First-principles data

- [Zn(C3H6NO3)(H2O)4]+ in aqueous media, octahedral, singlet, ligand bound by 1 amine N and 1 carboxyl O, protonated at alcohol O; ligand, in any protonation state: L-serinate: B3LYP-D4/C-PCM with 12 explicit outer waters mean zinc–carboxyl oxygen bond length 2.112 Å, average Zn–N(amine) bond length 2.138 Å, ⟨r(Zn–OH2)⟩ 2.157 Å, number of solute–outer water hydrogen bonds with the solute as donor 9, number of H-bonds accepted from outer-shell waters 5
- amorphous HfO2 with 6.7 OH per nm², reaction O-[C4H12NSi]* + Hf(OtBu)4 → O-Hf(OtBu)3* + [C4H12NSi]OtBu (Hf(OtBu)4 = tetrakis(tert-butoxo)hafnium) at a full inhibitor layer of bis(dimethylamino)dimethylsilane (bound by SiMe2(NMe2)2 + H* → SiC4H12N* + C2H7N; 1.7 per nm²), less one molecule per cell,, 1.19 nm² cell: ωB97M-V//r2SCAN+rVV10 (remark: not checked against measurements; from a constrained structure, not a true saddle; one patch of a glass that a learned potential made) apparent activation energy relative to the separated reactants -0.28 eV
- Cu3Au-type TiPt3: PBEsol + Boltzmann transport with electron-phonon scattering (remark: the same calculation in r2SCAN missed its lab check on Hall coefficients for a constant mean free path) weak-field ordinary Hall coefficient at 295 K 29.0 ×10⁻¹⁰ m³/C, lattice-scattering-limited Hall mobility at 295 K 210 cm2/V·s
- a free-standing (100) film of 4 cation layers cut from rock salt (Fm-3m) AlN, bare: r2SCAN+rVV10 (remark: not checked against measurements) mean bond distance from surface N to its 5 nearest-neighbor cations 2.02 Å, Bader partial charge averaged over surface nitrogen atoms bridging 5 cations -2.43 e
- gaseous Nb(NtBu)(OH)2⁺, singlet, cation of: (tert-butylimido)dihydroxoniobium: ωB97X-D3(BJ) ZPVE 4.210 eV
- Cl_O defect in a-In-Ga-Zn-O with a cation ratio of In:Ga:Zn = 5:1:6, on O site, pre-defect bond distances to Ga/In/In = 1.82/2.13/2.19 Å, EC − EF = 0, w.r.t. ½Cl2 and ½O2: HISS (remark: a learned potential made the glass; not checked against measurements; one site in one model) formation energy in charge state +1 1.81 eV, formation energy in charge state -1 4.28 eV
- Nb3Au2 in I4/mmm, r2SCAN structure: PBEsol + Boltzmann transport with a constant mean free path (remark: the same calculation in r2SCAN missed its lab check) apparent carrier conc. n_Hall at 295 K (from magnitude of avg. RH) 4.62 ×10²² cm⁻³, μH/λ at 295 K (mean free path λ in nm) 1.13 cm2/V·s
- Se vacancy with added 2 H near the interface of amorphous HfO2 on monolayer WSe2, d = 1.6 Å from interface 1 into ML WSe2: HISS (remark: one site in one model; not checked against measurements) EB (positive = exothermic binding) from 2 atomic H, same charge 0 on both sides of the reaction 5.12 eV, EB (positive = exothermic binding) from 2 atomic H, same charge -1 on both sides of the reaction 5.16 eV, EB (positive = exothermic binding) from 2 atomic H, same charge -2 on both sides of the reaction 5.01 eV, binding energy (positive if bound) relative to 2 free H atoms (Fermi level at the VBM of monolayer WSe2) 6.24 eV, binding energy (positive if bound) relative to 2 free H atoms (Fermi level at mid-gap of monolayer WSe2) 5.12 eV, binding energy (positive if bound) relative to 2 free H atoms (Fermi level at the CBM of monolayer WSe2) 5.08 eV
- monoclinic (P21/c) ZrO2 with Ti on 18.8% of the cation sites, stress-free, one quasi-random Zr26Ti6O64 cell: HSE06 on r2SCAN+rVV10 geometries (remark: not checked against measurements) HOMO energy relative to the polar Pca2_1 phase, anion-aligned 0.05 eV, CBM position referenced to the CBM of the polar Pca21 phase, using anion alignment 0.19 eV
- symmetric tilt boundary on the (10-16) plane of hcp rhenium, rotation axis [1-210]: LAK + Landauer transport (remark: the same calculation in r2SCAN missed its lab check; may depend on the cell's size; the boundary changed form in its last relaxation) ASR (area-specific resistance) 1.41 fΩ m², mean electron reflection probability 66.7 %, ballistic Landauer conductance per unit area 0.4717 ×10¹⁵ S/m²
- gas-phase silylation Ir(acac)(CO)2 + SiHCl3 → Ir(SiCl3)(CO)2 + Hacac, Hacac: acetylacetone (enol), acac: acetylacetonate: ωB97X-D3(BJ) reacting Ir-O bond length in reactant 1 2.04 Å, MBO(Ir–O) for the reacting bond in the first reactant 0.94, q(Ir) (Hirshfeld, reactant 1) 0.09 e, bond distance d(H–Si) (reactant 2, reacting bond) 1.47 Å, Mayer bond order of the second reactant's reacting hydrogen–silicon bond 0.94
- Au substituting for Te in free-standing monolayer 2H-MoTe2: r2SCAN+rVV10 (remark: not checked against measurements) formation energy when neutral (from fcc Au and solid Te) 2.49 eV